Simulation summary

1. Au4InSn2 (space group Pbam): r2SCAN (remark: doubtful) density of electronic states g(E) within roughly 0.4 eV on either side of the Fermi level 0.296 states/eV per atom
2. Cu4 Hf1 Ir1 (space group F-43m): HSE06 density of electronic states g(E) within roughly 0.4 eV on either side of the Fermi level 0.517 states/eV per atom
3. As1 La2 O2 P1 Pd2 (space group P4mm): v2-sregTM density of electronic states g(E) within roughly 0.4 eV on either side of the Fermi level 0.400 states/eV per atom
4. Nb1 S4 W1 (space group R3m): HSE06+D3(BJ) density of electronic states g(E) within roughly 0.4 eV on either side of the Fermi level 0.307 states/eV per atom
5. C2 Ni1 Ti4 (space group Cmcm): HSE06 density of electronic states g(E) within roughly 0.4 eV on either side of the Fermi level 0.381 states/eV per atom
6. L12 Ni3Ge: optB86b-vdW density of electronic states g(E) within roughly 0.4 eV on either side of the Fermi level 0.693 states/eV per atom
7. Mg3Y3Ir2Zn (space group P31m), Ta substituting for Y, 1 in 9: r2SCAN+rVV10 density of electronic states g(E) within roughly 0.4 eV on either side of the Fermi level 0.630 states/eV per atom
8. Sr2IrAuIn4 (space group Amm2), neutral Au-on-Ir antisite, 32-atom cell: PBEsol density of electronic states g(E) within roughly 0.4 eV on either side of the Fermi level 0.457 states/eV per atom
9. As1 Co1 Ni1 (space group P-62m), neutral interstitial H atom (H_i), 27-atom cell: r2SCAN density of electronic states g(E) within roughly 0.4 eV on either side of the Fermi level 0.620 states/eV per atom
10. Ca1 Ga1 Si1 Sr1 (space group Amm2), Ta atom occupying a Ca lattice site (TaCa), 1 in 7: LDA density of electronic states g(E) within roughly 0.4 eV on either side of the Fermi level 0.524 states/eV per atom
11. Cu6 Ir3 Nb1 Ru6 (space group P3m1): PBEsol density of electronic states g(E) within roughly 0.4 eV on either side of the Fermi level 0.799 states/eV per atom, mixing energy relative to Cu3Ru3Ir2 and Cu3Ru3Nb2 in the P-3m1 structure 28.25 meV atom⁻¹
12. Cr3Si-type Mo3Sn, Ir atom occupying a Sn lattice site (IrSn), 1 in 8: optB88-vdW density of electronic states g(E) within roughly 0.4 eV on either side of the Fermi level 0.641 states/eV per atom
13. Mo1 Si3 Ti4 (space group Cmmm), neutral vacant Si site (VSi) (next to 1 Mo, 3 Si and 8 Ti), 32-atom cell: r2SCAN density of electronic states g(E) within roughly 0.4 eV on either side of the Fermi level 0.736 states/eV per atom
14. tantalum diselenide (TaSe2) (space group P-6m2), Na atom occupying a Ta lattice site (NaTa) (site 3 of 3), 1 in 12: r2SCAN+D3(BJ)-ATM density of electronic states g(E) within roughly 0.4 eV on either side of the Fermi level 0.545 states/eV per atom
15. Ni1 Ru2 Y3 (space group P4/mmm): PBEsol density of electronic states g(E) within roughly 0.4 eV on either side of the Fermi level 0.538 states/eV per atom, Hill shear modulus 48.95 GPa, E_Hill 128.3 GPa, C11 207.7 GPa, C12 65.58 GPa, C13 70.03 GPa
16. C4 Hf5 N1 (space group C2/m), Mo atom occupying a Hf lattice site (MoHf) (site 1 of 3), 1 in 15: HSE06 density of electronic states g(E) within roughly 0.4 eV on either side of the Fermi level 0.142 states/eV per atom